With GGA-PBEsol, we obtain for Cd3HgSTe3 [Pm] (at p = 6 GPa) (remark: without LO-TO splitting) an ω_max(Γ) of 293 cm-1. Calculations on ordered Cs1.5Na1.5P [R-3m] with PBEsol+D3 yield an average electron effective mass of 0.15 m_e. Calculations on Cu2CdHfSe2Te2 [Fmm2] with GGA-PBEsol (remark: doubtful) yield a mean high-frequency relative permittivity of 10.86 and an isotropically averaged refractive index n(λ → ∞) of 3.295. With HSE06+D3(BJ), we obtain for SnPtS3Se [Cm] a K0 of 48 GPa.